DFT results

| Compound | Space group | Method | Result |
|---|---|---|---|
| CeTc4P2 | Cmmm | r2SCAN meta-GGA | electrons per atom (filled shells, Ce 5d) 2.3; band centre from the Fermi level (filled shells, Ce 5d) -3.08 eV; electrons per atom (filled shells, Ce 4f) 1.1; band centre from the Fermi level (filled shells, Ce 4f) -0.48 eV; electrons per atom (filled shells, Tc 4d) 6.1; band centre from the Fermi level (filled shells, Tc 4d) -2.77 eV |
| CuTaNbS4 | P3m1 | r²SCAN+rVV10 | band centre from the Fermi level (filled shells, S 3p) -3.97 eV |
| LiTl2PS4 | Fddd | r²SCAN+rVV10 | field gradient Vzz (Li) -0.011 ×10²¹ V/m²; field gradient's asymmetry (Li) 0.26; quadrupole coupling size (Li) 0.010 MHz; highest NQR line (Li) 0.005 MHz; field gradient Vzz (Tl) 13.9 ×10²¹ V/m²; field gradient's asymmetry (Tl) 0.28 |
| Li2GeO3 | C2/m | r2SCAN meta-GGA | nearest neighbours (Ge–O) 1.90 Å; nearest neighbours (Li–O) 2.01 Å |